Calculated properties

CsKMoOF₅ (Imm2) | PET-OMat-S (machine-learned potential) (remark: doubtful: the cell and its end members may not have kept one structure) | enthalpy of mixing ΔH_mix from the I4mm end members Cs₂MoOF₅ and K₂MoOF₅: 8.030 meV atom⁻¹